First-principles data

| compound | space group | theory | result |
|---|---|---|---|
| RhZn2 | Pnma | r²SCAN | (ρλ)_max (worst transport axis) 22.6 ×10⁻¹⁶ Ω m² |
| SrPd2AuGe | P4/nmm | r²SCAN | (ρλ)_max (worst transport axis) 23.0 ×10⁻¹⁶ Ω m² |
| YAg6Al6 | Immm | r²SCAN | (ρλ)_max (worst transport axis) 26.9 ×10⁻¹⁶ Ω m² |
| CaCo3 | R-3m | r²SCAN | (ρλ)_max (worst transport axis) 27.1 ×10⁻¹⁶ Ω m²; transport spin polarisation 57 % |
| La7SbBr12 | R-3 | r2SCAN+rVV10 | (ρλ)_max (worst transport axis) 177 ×10⁻¹⁶ Ω m² |
| BaY5Zn6 | Cmmm | r²SCAN | (ρλ)_max (worst transport axis) 25.7 ×10⁻¹⁶ Ω m² |
| Ba2Pd6SnGe | C2/m | r²SCAN | (ρλ)_max (worst transport axis) 24.6 ×10⁻¹⁶ Ω m² |
| Y8GaGe3Te4 | R-3m | r2SCAN+rVV10 | (ρλ)_max (worst transport axis) 71.4 ×10⁻¹⁶ Ω m²; transport spin polarisation -4 % |